## low-cristobalite SiO2(101) with surface Si–CH3 species at an areal density of 4.9 nm⁻², C atom (bonded to 3 H and Al; one of 2 alike) of intact adsorbed AlMe2Cl, coverage 0.61 per nm²
r2SCAN on r2SCAN+rVV10 geometries results
Bader charge of C (ground state): -0.69 e
Bader charge of C (with the core hole, counting its charge): -1.38 e
adsorbate's gain of Bader electrons with the core hole (which overstates the charge transfer): 0.08